rhombohedral SrY(BO3)2 (space group R-3)
functional: DFT-HSE06
calculated VBM–CBM gap: 0.00 eV